| formula | space group | case | method | result |
|---|---|---|---|---|
| AuCd | R3̄m | - | LDA | density of states within about 0.2 eV of the Fermi level 0.301 states/eV per atom |
| TiNbGaAl | Pmmm | +1% equibiaxial strain in (100) | vdW-DF3-opt2 | density of states within about 0.2 eV of the Fermi level 0.534 states/eV per atom; mean Fermi velocity 4.953 10⁵ m/s; energy relative to the unstrained cell 0.930 meV/atom; mean in-plane stress, positive in tension 1.110 GPa |